Computed values

Compound  Case  Method  Remark  Result
bare Cu(111) slab  reaction [C6H5FN]* + HfCl4 → Cl* + [C6H5FN]HfCl3 at a full inhibitor layer of FC6H4NH2 (bound by FC6H4NH2 → C6H5NF* + ½ H2; 5.4 per nm²), less one molecule per cell,, 10 Pa gas pressure, 1.48 nm² cell  transition-state theory on optB88-vdW//r²SCAN+rVV10  not checked against measurements; a lower path may exist; from a constrained structure, not a true saddle; the top may be a constrained point on the way into the layer; with estimated vibrations  activation energy of the reaction from the adsorbed state, from the local Arrhenius slope at 250 °C 1.57 eV; log10 k_fwd (k_fwd in s⁻¹, adsorbed reactant) at 250 °C -1.7; log10 of the reaction probability per impingement at T = 250 °C -13.9
pristine TiN(100)  reaction MoCl5 → MoCl5* (between the inhibitors) at a full inhibitor layer of 1,2-ethanedithiol (bound by ethanedithiol → C2H5S2* + ½ H2; 3.4 per nm²), simulation cell cross-section 1.78 nm²  optB88-vdW//r²SCAN+rVV10  not checked against measurements; other bonds change too; the inhibitors move aside, over an unknown barrier; the reference layer relaxed to a lower form  final-state energy with products adsorbed, relative to reactants at infinite separation -2.44 eV
W(110), with half a layer of O in threefold hollows (2×1)  reaction MoCl5 → MoCl4* + Cl* at a full inhibitor layer of aniline (bound by aniline → C6H6N* + ½ H2; 3.5 per nm²), less one molecule per cell,, 1.70 nm² cell, gas at 10 Pa  transition-state theory on rev-vdW-DF2//r²SCAN+rVV10  not checked against measurements; an unconfirmed saddle; its electronic state is in doubt; with estimated vibrations  log10 k_fwd (k_fwd in s⁻¹, adsorbed reactant) at 400 °C 9.9
a-SiO2 slab with 4.1 surface OH per nm²  reaction O-H* + AlHMe2 → O-AlHMe* + CH4 (AlHMe2 = hydridodimethylaluminium) at a full inhibitor layer of (dimethylamino)trimethylsilane (bound by SiMe3(NMe2) + H* → SiC3H9* + C2H7N; 2.8 per nm²), less one molecule per cell,, 10 Pa gas pressure, 1.45 nm² cell  transition-state theory on rev-vdW-DF2//r²SCAN+rVV10  not checked against measurements; one patch of a glass that a learned potential made; the slab has a lower form; with estimated vibrations  activation energy of the reaction from the adsorbed state, from the local Arrhenius slope at 250 °C 0.66 eV; log10 k_fwd (k_fwd in s⁻¹, adsorbed reactant) at 250 °C 6.9; decadic logarithm of the reverse reaction rate constant, k in s⁻¹, at 250 °C -10.4; EA (Arrhenius) for volatile product desorption at 250 °C 0.08 eV; decadic logarithm of the rate constant for release of the gaseous product from the surface in s⁻¹ at 250 °C 12.1; log10 of the reaction probability per impingement at T = 250 °C -4.5
a-HfO2 slab with 6.7 surface OH per nm²  reaction O-H* + ZrCl4 → O-ZrCl3* + HCl at a full inhibitor layer of aniline (bound by aniline + OH* → C6H6N* + H2O; 4.2 per nm²), less one molecule per cell,, 10 Pa gas pressure, 1.19 nm² cell  transition-state theory on HSE06-D3(BJ)//r²SCAN+rVV10  not checked against measurements; one patch of a glass that a learned potential made; with estimated vibrations  log10 of net reaction events per site per second at 150 °C, disregarding competing reactions -2.3; log10 of net reaction events per site per second at 250 °C, disregarding competing reactions 0.6; log10 of net reaction events per site per second at 350 °C, disregarding competing reactions 2.6
NH2/NH-terminated amorphous Si3N4 (4.3 NH2/nm², 4.3 NH/nm²)  reaction Mo(CO)6 → MoC6O6(NH2)* (in which the surface's Si-N bond parts, with what it took from the surface in brackets) at a full inhibitor layer of octylphosphonic acid (bound by OctPO3H2 + NH2* → PC8H18O3* + NH3; 4.3 per nm²), 10 Pa gas pressure, 1.16 nm² cell  transition-state theory on HSE06-D3(BJ)//r²SCAN+rVV10  not checked against measurements; from a constrained structure, not a true saddle; its edge-sharing tetrahedra may be unusually reactive; one patch of a glass that a learned potential made; other bonds change too; the slab has a lower form; with estimated vibrations  log10 k_fwd (k_fwd in s⁻¹, adsorbed reactant) at 250 °C -68.3
Ru(0001), with a quarter layer of O in hcp hollows (2×2)  reaction C3H9Si* → CH3* + C2H6Si* at a full inhibitor layer of (dimethylamino)trimethylsilane (bound by SiMe3(NMe2) → SiC3H9* + C2H6N*; 1.1 per nm²), 1.76 nm² cell  rev-vdW-DF2//r²SCAN+rVV10  r2SCAN+rVV10 missed its lab check on layers' densities and losses; the products may lie far above their lowest places  ΔE_rxn to the adsorbed products 0.87 eV
bare cubic TaN(100), distorted  reaction HfCp(OMe)3 → C8H13HfO3* + H* (by C-H scission, on the surface's metal atoms; HfCp(OMe)3 = (cyclopentadienyl)trimethoxohafnium), 1.54 nm² cell, gas at 10 Pa  transition-state theory on rev-vdW-DF2//r²SCAN+rVV10  this method missed its lab check on sticking probabilities; a structure isn't fully relaxed; assumes that the H is carried off; its electronic state is in doubt; the ideal slab's distortion is peculiar to this cell; with estimated vibrations  log10 of net reaction events per site per second at 150 °C, disregarding competing reactions -0.8; log10 of net reaction events per site per second at 250 °C, disregarding competing reactions 1.8; log10 of net reaction events per site per second at 350 °C, disregarding competing reactions 3.4; log10 of net reaction events per site per second at 450 °C, disregarding competing reactions 4.0